Calculated properties

r2SCAN+D4 run on hcp Ca, (0001) slab, t_film = 19.2 Å finished: WF = 3.1 eV; vs expt.: Ca (Fm-3m): work function = 2.87 eV (photoelectric)
r2SCAN+rVV10 run on Pd4Cu5 (I4/mmm, no. 139), (110) slab, t_film = 11.3 Å finished: WF = 4.9 eV
DFT (r2SCAN) run on VMn5Ga4 (P4/mmm), (101) surface, 11.1 Å film (remark: doubtful) finished: N(E) within ~0.2 eV of EF = 0.587 states/eV per atom, spin polarization near the Fermi level = -11.73 %, maximum site-projected spin moment = 3.931 μB
DFT (LDA) run on Pb2SeO4F2 (C2/c, no. 15), (110) slab, t_film = 8.7 Å finished: CBM depth below vacuum = 3.3 eV
BEEF-vdW run on Y4Rh2Au (R-3m, no. 166), (10-11) slab, t_film = 8.2 Å finished: WF = 2.9 eV
DFT-PBEsol run on InAg3Ga4S8 (P4/m, no. 83) finished: cell volume per atom = 20 Å3/atom
DFT (r2SCAN) run on B19 MoRh (Pmma, no. 51) finished: cell volume per atom = 14 Å3/atom
DFT-PBEsol run on MgZr6N (P-1, no. 2), Hf_Zr (14-fold site), on 1 of 18 sublattice sites finished: N(E) within ~0.4 eV of EF = 0.975 states/eV per atom
DFT (r2SCAN) run on hcp Mg (P6_3/mmc, no. 194), Pb_Mg, on 1 of 36 sublattice sites (remark: doubtful) finished: substitution energy = -0.3 eV
DFT (LDA) run on Na4InBr5 (I4/m), (100) surface, 9.6 Å film (remark: doubtful: it includes the strain energy of another functional's geometry) finished: surface formation energy = 0.2 J/m2
DFT-PBEsol run on Sc3RuPt2 (P-3m1) finished: formation energy from the elements = -1.0 eV/atom
DFT (r2SCAN) run on Y3RhAl3Sn2 (P-62m, no. 189), (10-10) slab, t_film = 18.6 Å finished: theoretical bandgap energy = 0.0 eV
PBEsol+DMFT run on Ti5C3Si2 (C2/m, no. 12) finished: maximum dynamically screened moment of a d shell in the paramagnetic state = 0.077 μB, maximum instantaneous local moment of a d shell = 1.560 μB, quasiparticle mass enhancement = 1.093
DFT-PBEsol run on Ag2HgSiS3Te (Cm, no. 8) finished: θD from the mean sound velocity = 193.2 K
hybrid DFT (HSE06) run on Mg5Ga2 (C2/c, no. 15), Cd_Ga, on 1 of 8 sublattice sites finished: N(E) within ~0.4 eV of EF = 0.296 states/eV per atom
DFT (r2SCAN) run on Ag4Al5 (C2/m, no. 12), neutral V_Ag (next to 4 Ag and 8 Al), 27 atoms per supercell finished: average outward breathing displacement of the defect's nearest neighbours = -0.045 angstrom, largest host-atom relaxation distance = 0.078 angstrom
DFT (r2SCAN) run on KNaMg2Bi2 (P4mm, no. 99) finished: lattice parameter a = 4.811 angstrom, cell length c = 8.175 angstrom
DFT-PBEsol run on Ga5BAs6 (P1, no. 1) finished: theoretical largest gap near EF = 0.224 eV, theoretical energy gap between occupied and unoccupied states = 0.224 eV
r2SCAN+rVV10 run on FeZn2 (Cmcm), (001) surface, 4.2 Å film (remark: doubtful) finished: N(E) within ~0.2 eV of EF = 0.593 states/eV per atom
r2SCAN+rVV10+SOC run on Cd2HgZn3S6 (Pm, no. 6), neutral Cd_Zn (site 1 of 3), 24-atom supercell, elemental reference states (remark: doubtful: it includes the strain energy of another functional's geometry) finished: ΔEf = 0.4 eV
DFT (r2SCAN) run on Sr2PtI (P2_1/m, no. 11) finished: lattice parameter a = 6.353 angstrom, lattice constant b = 4.533 angstrom, cell length c = 9.306 angstrom
DFT-PBEsol run on PdPt5B4 (C2, no. 5) finished: formation energy from the elements = -0.2 eV/atom
HSE12s run on AlB2-type TiB2 (P6/mmm), (10-11) surface, 10.1 Å film (remark: doubtful: it includes the strain energy of another functional's geometry) finished: surface formation energy = 3.5 J/m2
DFT-PBEsol run on ThCuAsO (P4/nmm, no. 129) finished: cell volume per atom = 16 Å3/atom